When orthorhombic W2Mo4RuIr (No. 47) is calculated with vdW-DF3-opt1, the volume per atom is 15.3 A^3/atom. When monoclinic BeP2 (No. 15) is calculated with PET-OMAD-S (machine-learned potential), the volume per atom is 15.5 A^3/atom. When monoclinic AgSbSe3 (No. 12) is calculated with r²SCAN, the volume per atom is 27.5 A^3/atom. We ran r²SCAN on AgZnIn (P3m1) and found that its volume per atom is 19.0 A^3/atom. We ran GGA-PBEsol on rhombohedral Na3VTe4 (No. 160) and found that its volume per atom is 29.3 A^3/atom. We ran GGA-PBEsol on orthorhombic KPbF2Br (No. 63) and found that its volume per atom is 22.2 A^3/atom. We ran BLYP+D3(BJ) on monoclinic CsLiTeBr4Cl2 (No. 5) and found that its volume per atom is 35.3 A^3/atom. When tetragonal LaRuIrP2 (No. 129) is calculated with GGA-PBEsol, the volume per atom is 16.6 A^3/atom. We ran rev-vdW-DF2 on RuAg2SOF4 (Cm) and found that its volume per atom is 14.7 A^3/atom. We ran r²SCAN on AgCuF6 (R-3) and found that its volume per atom is 12.5 A^3/atom. We ran HSE on monoclinic Ba3PtPd4Au4 (No. 3) and found that its volume per atom is 21.7 A^3/atom. When Cs6P2Se5S (Cm) is calculated with HSE, the volume per atom is 38.6 A^3/atom. When triclinic ordered Ba0.5Sr0.5Al2O4 (No. 1) is calculated with r²SCAN, the volume per atom is 14.4 A^3/atom. We ran GGA-PBEsol on tetragonal CaMgLa2 (No. 99) and found that its volume per atom is 32.9 A^3/atom. We ran GGA-PBEsol on orthorhombic TiSi2C3 (No. 44) and found that its volume per atom is 11.2 A^3/atom. We ran r²SCAN on monoclinic Li3Ag4Au4 (No. 8) and found that its volume per atom is 16.5 A^3/atom.